Calculated properties

1. Zr2Ga3 in Fdd2, dilute-limit Sn incorporation: r²SCAN (remark: it replaces Ga; with a chemical potential of -0.53 eV for the replaced atom) E_sol relative to the pure solute element 0.01 eV
2. Ag2PbO2 in C2/c, (20-1) face, a half layer of PbO2 termination above 2 Ag, PbO2 and 2 Ag: r²SCAN calculated forbidden gap width at the crystal surface 1.27 eV
3. Bi3SbS6 in P2_1/m, (10-1) face, S termination above Bi, from the bulk band edges: HSE electron affinity 4.3 eV
4. Mg2SeS in R-3m: r²SCAN volume 19 Å³/atom